DFT results

tetragonal WSrO4 (-1.6% uniaxial strain along [110]) was studied in DFT-PBEsol, where its energy relative to the unstrained structure equals 1.182 meV per atom and its uniaxial stress (tension positive) equals -1.627 GPa.

CuAl2-type FeGe2 (-0.8% uniaxial strain along [001]) was studied in DFT (r2SCAN), where its volume equals 14.3 Å³ per atom.

Within r2SCAN+rVV10, GeSc2Te4 (space group R-3m) is found to have a formation energy per atom of -0.98 eV atom⁻¹.

HfCu2P2 (space group P-3m1) (at 4 GPa) was studied in HSE12s, where its calculated band gap equals 0.00 eV.

Within BEEF-vdW, Ru3MoTi4 (space group P4/mmm) is found to have a formation energy per atom of -0.58 eV atom⁻¹.

VTiZrS6 (space group Cm) was studied in r2SCAN+D3(BJ), where its formation energy per atom equals -1.47 eV atom⁻¹.

Within DFT (r2SCAN), D022 TaAl3 (space group I4/mmm) (+2% biaxial strain in the (001) plane, other dimensions held) is found to have an average nearest-neighbor distance ⟨dNN⟩ of 2.767 angstrom, a shortest Al–X distance (X in the first shell) of 2.767 angstrom and a longest Al bond length in the first coordination shell of 2.889 angstrom.

Within DFT (r2SCAN), Li2KRbTe2 (space group P4mm) is found to have a volume of 31.4 Å³ per atom.

Ir3Mn3Mo3SiGe2 (space group Imm2) was studied in DFT-PBEsol (remark: doubtful), where its density of states N(E) averaged over approximately EF ± 0.4 eV equals 0.386 states/eV per atom, its spin polarization near EF equals 32.33 %, its Voigt–Reuss–Hill shear modulus equals 103.6 GPa, its Hill-averaged Young's modulus equals 273.5 GPa, its highest Γ-point phonon frequency of the simulation cell equals 313.0 1/cm and its highest spin magnetic moment among all atomic sites equals 2.624 Bohr magnetons.

Within evGW0@r2SCAN, AlGa2PAs2 (space group P3m1) (+0.75% biaxial strain in the (0001) plane) is found to have a calculated band gap of 1.86 eV.

YNaO2 (space group P6_3/mmc) (-2% uniaxial strain along [11-20]) was studied in BLYP, where its calculated smallest direct gap equals 4.043 eV.

Within mBJ, TlKS (space group P3m1) is found to have an average electron effective mass of 0.39 m₀.